We ran CAM-B3LYP on MgZn2S3 (P3m1) (on the lattice of MgCd2S3) and found that its lowest optical-branch frequency at the BZ center (negative for an imaginary mode) is 43.94 1/cm.